Simulation summary

Calculations on BaPt₃Sr₂ (Cmcm, no. 63) with r²SCAN+rVV10 yield a crystal density of 8.87 g/cm^3, a formation energy ΔEcp relative to the most competing phases of 3 meV/atom, a cohesive energy of 4.93 eV atom⁻¹ and a density of states at the Fermi energy of 0.28 per eV per atom.
With DFT-r2SCAN, we obtain for NbO(PO4) (P4/n) a crystal density of 4.00 g/cm^3, a formation energy ΔEcp relative to the most competing phases of -37 meV/atom and a cohesive energy of 6.12 eV atom⁻¹.
With DFT-r2SCAN, we obtain for MgNi₂Sb₂Tb (R3m, no. 160) a crystal density of 7.54 g/cm^3 and a density of states at the Fermi energy of 0.394 per eV per atom.
Calculations on Ni2NbAl (Fm-3m) with DFT-r2SCAN yield a crystal density of 7.49 g/cm^3, a formation energy ΔEcp relative to the most competing phases of 19 meV/atom, a cohesive energy of 5.28 eV atom⁻¹ and a density of states at the Fermi energy of 0.54 per eV per atom.